First-principles data

MgHf2Pt4Zn (R-3m), (10-10) surface, 3.9 Å film by HSE06 => work function Φ 4.05 eV
TiNiCu2, thin film exposing the (001) face, ~10 Å thick ({001} of the parent tetragonal lattice), outermost Cu replaced by Co by r2SCAN => work function Φ 4.23 eV
MgHfPtPd (No. 216), (110) facet, 6.8 Å slab by PBEsol => work function Φ 4.17 eV
LaIn3Bi2 (No. 15), (001) facet, 13.8 Å slab by HSE06 => work function Φ 4.06 eV
LaRh2P2 (I4/mmm), (100) surface, 4.1 Å film by r2SCAN => work function Φ 3.97 eV
TiVC (I41md), (110) surface, 4.3 Å film by vdW-DF-cx => work function Φ 3.78 eV
ScPd2In2 (No. 164), (10-10) facet, 11.8 Å slab by PBEsol => work function Φ 4.52 eV
Sc3Co2Pd (No. 123), (110) facet, 6.7 Å slab by LDA => work function Φ 3.65 eV
Au2InSn, (11-20) film, about 8 Å thick (on the ordered crystal's own axes), with Bi for the outermost In by HSE03 => work function Φ 4.14 eV
LaYAgZn (P4mm), (110) surface, 7.7 Å film by HISS+SOC => work function Φ 3.22 eV
Fe3Ge2 (R-3m), (10-11) surface, 8.3 Å film by PBEsol => work function Φ 4.70 eV
Y2AsSb, thin film exposing the (11-20) face, ~8 Å thick, indexed on the ordered crystal's axes, outermost Y replaced by Lu by PBEsol => work function Φ 4.08 eV